Calculated properties

Task: estimate the r2SCAN+rVV10 result for the reaction O-H* + EtI → O-C2H5* + HI (EtI = iodoethane) on amorphous HfO2 with 6.7 OH per nm² (1.19 nm² cell) (remark: one patch of a glass that a learned potential made).
Answer: length of the new C-O bond in the product 1.40 Å